crystal & symmetry & theory & result \\
\hline
GaAlBiSb & Cc, No. 9 & PET-OMat-S (machine-learned potential) & lowest zone-center optical phonon frequency (negative if imaginary) 42.64 cm^-1 \\
HfTi3Ga4Sb4 & I4mm & PET-MAD-S 1.6 (machine-learned potential) & mean atomic volume 20 Å^3/atom \\